Simulation summary

Crystal; Space group; Method; Compression modulus [GPa]
Pt5CoAs; P4/mmm; r²SCAN; 216
BeCdO2; Pna2_1; r²SCAN; 155
Eu2SmLiO4; Pnma; r²SCAN; 102
Ta2SeS2; P21/m; r²SCAN; 88
Fe2Ca3Ge3O12; Ia-3d; r²SCAN+U; 141
BeZnS2; Pna2_1; r²SCAN; 87
Au4Ca3P2; C2/m; r²SCAN; 75
NbTaSe; P4/nmm; r²SCAN+rVV10; 85
Ta2Se8I; I422; r²SCAN+rVV10; 28
AlFe2Ge; Fm-3m; r²SCAN; 121
Pt5SnSb; P4/mmm; r²SCAN; 195
Sc4PdPtCu2; R-3m; r²SCAN; 116